Simulation summary

formula  space group  functional  electronic permittivity by r2SCAN
Ag2ZnSiS4  No. 7  DFT-r2SCAN  5.85
Cu2AlBSe4  No. 82  DFT-r2SCAN  7.82
AgGaSeS  No. 9  DFT-r2SCAN  6.88
Ba2NbN3  No. 15  DFT-r2SCAN  5.92
SrAu2O4  No. 88  DFT-r2SCAN  5.84
LiSrGaN2  No. 12  DFT-r2SCAN  5.53
low-temperature argyrodite Cu8GeS6  -  DFT-r2SCAN  9.91
As2Te2S  No. 166  DFT-r2SCAN  36.55